| formula | space group | case | theory | remark | result |
|---|---|---|---|---|---|
| NaAgClBr | R3m | - | PBE+D3 | - | volume 23.8 Å^3/atom |
| SbVC$_{2}$ | R3m | - | r2SCAN+rVV10 | - | min. optical phonon freq. at Γ (imag. as negative) 103.2 1/cm |
| ordered InTe$_{0.5}$S$_{0.5}$ | R$\bar{3}$m | at 1 GPa | GGA-PBEsol | - | a-axis lattice constant 4.148 Å; lattice parameter c 19.91 Å; mass density 6.539 g/cc; mean nearest-neighbour distance 2.865 Å; d$_{min}$(Te–first shell) 3.020 Å; distance from Te to its farthest first-shell neighbor 3.020 Å |
| PbFI | - | ultrathin sheet, +0.75% biaxial strain in its plane | GGA-PBEsol | - | E$_{vac}$ − E$_{VBM}$ 6.56 eV |
| BaHfS$_{3}$ | I4/mcm | - | GGA-PBEsol | - | bulk modulus K 80 GPa |
| 2H-WSSe | P6$_{3}$mc | - | PBE+D3(BJ) | - | volume 18.6 Å^3/atom |
| ReMoO$_{6}$ | P42$_{1}$2 | - | CHGNet 0.3.0 (machine-learned potential) | doubtful | min. optical phonon freq. at Γ (imag. as negative) -82.17 1/cm |
| VTi$_{2}$GeSi$_{5}$ | I4mm | - | GGA-PBEsol | - | electronic density of states near the Fermi level (within about 0.2 eV) 0.676 states/eV per atom |